First-principles data

| crystal | functional | remark | reaction energy (each species adsorbed separately) [eV] |
|---|---|---|---|
| surface reaction MoO(OH)Br2* + H* ⟶ MoOBr2* + H2O* on the Mo(321) slab | rev-vdW-DF2 | this method puts whole depositions too far uphill; a pose with a barely broken bond is lower | 1.21 |